Calculated properties

Al5Ag3 in #156 by r²SCAN -> electronic DOS in a window of about ±0.4 eV centered on the Fermi energy 0.337 states/eV per atom
TiTa2C3 in #164, point defect Si_C (site 4 of 4), 1 in 24 by r2SCAN+SOC -> electronic DOS in a window of about ±0.4 eV centered on the Fermi energy 0.288 states/eV per atom
Al8Mn4Sc in #139, neutral point defect V_Mn, 26-atom cell by HISS -> electronic DOS in a window of about ±0.4 eV centered on the Fermi energy 0.305 states/eV per atom
ZrMo2VS8 in Pmm2, Te substituting for S (next to 2 Mo and 1 V), 1 in 16 by MS-B86bl -> electronic DOS in a window of about ±0.4 eV centered on the Fermi energy 0.513 states/eV per atom